{"formula": "aqueous [GaI(H2O)5]²⁺", "case": "octahedral, singlet", "xc": "B3LYP-D4/C-PCM with 12 explicit outer waters", "mean Ga–I bond distance [angstrom]": 2.681, "d_avg(Ga–OH₂) [angstrom]": 2.026, "number of H-bonds donated to outer-shell waters": 8, "number of H-bonds accepted by the solute from the outer waters": 1}